Calculated properties

Compound, Space group, Method, Result
triclinic C15H9ClO2, P-1, r2SCAN with spin–orbit coupling, valence-band spin splitting 0.00 meV; valence-band spin-splitting constant 0.00 eV Å; SOC-induced conduction-band spin splitting 0.00 meV; k-linear conduction-band spin-splitting coefficient 0.00 eV Å
KNaSmTaO5, P4/nmm, r2SCAN, 2p orbital population per O atom (occupied states) 5.0; O 2p-band center vs. VBM (occupied states) -2.02 eV
B19 AuCd, Pmma, r2SCAN, EFG Vzz (Cd) 0.69 ×10²¹ V/m²; electric field gradient asymmetry η at the cadmium nucleus 0.91
tetragonal MgCoIn5, P4/mmm, r2SCAN, logarithmic volume derivative of the magnetic moment 3.53; inverse volume compressibility 55.8 GPa